formula & space group & functional & density of states N(E) averaged over approximately EF ± 0.2 eV [states/eV per atom] \\
\hline
Y3O & P6322 & PBEsol & 1.258 \\